tetragonal BSi₂As (No. 122) | MACE-MPA-0 (machine-learned potential) | cell volume per atom 16.1 Å^3/atom
orthorhombic ordered In₀.₂Al₀.₈P (No. 44), [100], [001] shear strain component = +4.5% | DFT (PBEsol) | static dielectric constant ε0 11.2
Mn3Sn (Fm-3m) | vdW-DF-cx (remark: not the ground state) | DOS within ~0.2 eV of EF 1.382 states/eV per atom | average electron speed at the Fermi level 2.283 10⁵ m/s | spin polarization P close to the Fermi level -52.58 % | maximum site-projected spin moment 3.106 μ_B; vs experiment: Mn3Sn (phase not stated): ordered moment 3 μB (for Mn, approximate, non-collinear 120 degree order)
Sc3GaN (Pm-3m) | DFT-LDA | cell volume per atom 15.8 Å^3/atom
hexagonal NbZn₂ (No. 191) | DFT (PBEsol) | elastic tensor component C13 93.89 GPa | elastic tensor component C33 252.5 GPa | elastic tensor component C44 110.0 GPa | direction-averaged Drude plasma frequency 3.312 eV | bare in-plane plasma frequency ωp,ab 2.066 eV | Drude ħω_p (c-axis component) 4.937 eV
Mo3S5Se (P3m1) | rVV10 | hole conductivity effective mass (directional harmonic mean) 0.921 m0 | Hill shear modulus 35.32 GPa | Young's modulus (Voigt–Reuss–Hill average) 87.65 GPa | elastic tensor component C11 199.5 GPa | elastic tensor component C12 53.29 GPa
tetragonal PtS, under biaxial strain of -2.4% in the (110) plane | M08-HX | calculated Eg^dir 4.778 eV; vs experiment: unstrained PtS (tetragonal, B17, P42/mmc): optical gap 0.8 eV (polycrystal)
orthorhombic CsRbNa₂Ti₂O₆ (No. 38) | DFT (PBEsol) | cell volume per atom 15.2 Å^3/atom
MgPd5 (Cmmm) | HISS | calculated E_gap 0.00 eV
LaY2NO2 (P-3m1) | DFT (PBEsol) | lowest optical phonon frequency at Γ (imaginary shown as negative) 112.4 cm^-1 | phonon-limited in-plane resistivity ρab at room temperature 19.41 μΩ·cm | c-axis ρe-ph at room temperature 23.90 μΩ·cm | λe-ph 0.412 | average distance an electron travels between collisions at room temperature 10.97 nm
hexagonal BaBr₂ | GW (G₀W₀@r2SCAN) | calculated Eg^dir 6.080 eV
triclinic CaMg₂Al₂Se₆ (No. 1) | r2SCAN meta-GGA | hole conductivity effective mass (directional harmonic mean) 1.521 m0 | ω_max(Γ) of the simulation cell 383.4 cm^-1
tetragonal SrAu₂Al₂ (No. 139) | r2SCAN meta-GGA | DOS within ~0.2 eV of EF 0.469 states/eV per atom | direction-averaged Drude plasma frequency 5.934 eV | bare in-plane plasma frequency ωp,ab 6.485 eV | product of resistivity and electron mean free path, averaged over directions 11.29 10⁻¹⁶ Ω m² | ρ0λ within the basal plane 9.493 10⁻¹⁶ Ω m² | bulk resistivity × MFP, c direction 18.15 10⁻¹⁶ Ω m²
tetragonal Au₂Cu₂SnSb (No. 107), under biaxial strain of +1% in the (001) plane | MACE-MPA-0 (machine-learned potential) | cell volume per atom 19.2 Å^3/atom
monoclinic Be₂Sn₂P₃Sb (No. 5) | DFT (PBEsol) | lowest optical phonon frequency at Γ (imaginary shown as negative) 80.88 cm^-1
orthorhombic CaTiO₃ (No. 74) | GW (G₀W₀@r2SCAN) | calculated E_gap 3.88 eV; vs experiment: CaTiO3 (Pnma): band gap 3.4 eV (ceramic, approximate)